DFT results

rev-vdW-DF2 predicts that the reaction IrCp(CO)2* → IrCp(CO)* + CO* on Ir(211) precovered with 5.5 H per nm² (1.82 nm² cell) has an Ir-C bond length in the transition state (breaking bond) of 2.41 angstrom, a transition-state imaginary-mode wavenumber with immobile slab atoms, sign dropped of 188 cm-1, a transition-state net Bader charge of the adsorbate of -0.25 e and a zero-point energy correction to the forward activation energy of -0.03 eV.